{"compound": "InN", "space_group": "P63/mmc", "method": "hybrid DFT (HSE06)", "calculated energy band gap [eV]": 0.4, "experimental value": "InN (P63mc): band gap = 0.7 eV (300 K, direct)"}